Compound  Symmetry  Functional  Remark  Result
monoclinic Sm₂EuBeO₅  P2₁/c, #14  r2SCAN shifted to the HSE06 gap  4f levels left out  calculated absorption onset relative to the band gap 0.13 eV; E_onset (direct absorption, α = 10/μm) 3.22 eV; 589 nm absorption coefficient due to k-conserving transitions 0.00 per μm; ideal PCE at 0.5 μm absorber thickness (direct transitions only) 9.7 %
trigonal RbTlZnF₆  P312, #149  r2SCAN meta-GGA  -  formation energy relative to the convex hull 28 meV atom⁻¹; atomisation energy per atom 3.50 eV/atom; density 4.71 g cm⁻³; formation energy per atom including spin-orbit coupling -2.427 eV/atom
monoclinic Pd₃Pt₃Ag₂  C2/m, #12  r2SCAN meta-GGA  -  stiffness matrix element C46 -2.3 GPa
monoclinic C₆H₈AuN₃  C2/m, #12  r2SCAN+rVV10  -  bandgap pressure coefficient α_P -341 meV/GPa; calculated dE_g/d ln V 4.77 eV; calculated V(∂E_g^dir/∂V) 4.77 eV; incompressibility K 14.0 GPa